## amorphous InGaZnO4 (cooled at 3 K/ps), In atom (neighbours O at 2.07, 2.08, 2.21, 2.27, 2.31 and 2.37 Å; nearest metal Zn at 3.06 Å; 4.49 Å from the defect) at an O vacancy (charge +1; the missing O was bonded to 1 In, 1 Ga and 1 Zn; nearest metals Ga at 1.6 Å, Zn at 1.8 Å, In at 2.0 Å, Zn at 3.4 Å and In at 3.4 Å)
LAK on r2SCAN geometries results
remark: a learned potential made the glass; this form is never the stable one in HSE06
l = 0 component of the spin population in the atom's PAW augmentation sphere: 0.004 electrons
p-orbital spin population in the atom's PAW sphere: 0.003 electrons
l = 2 spin population in the atom's PAW augmentation sphere: 0.001 electrons